{"compound": "In2Ga2Al3As7", "space_group": "R3m", "system": "same cell size and shape as In2Ga2Al3P7", "method": "HSE06", "computed lowest direct bandgap [eV]": 1.476}
{"compound": "ordered ZrSe1.5Te0.5", "space_group": "P3m1", "method": "HSE06+D3(BJ)", "elastic constant C33 [GPa]": 64.10, "elastic constant C44 [GPa]": 20.92, "isotropic Poisson ratio (VRH)": 0.200}
{"compound": "MgAl2SnO6", "space_group": "P-3m1", "method": "r2SCAN+rVV10", "hole effective mass (harmonic mean over directions) [m_0]": 1.316}
{"compound": "Cs2Ni2CoS4", "space_group": "Fmmm", "method": "PBEsol", "magnetic moment [μ_B/atom]": 0.11}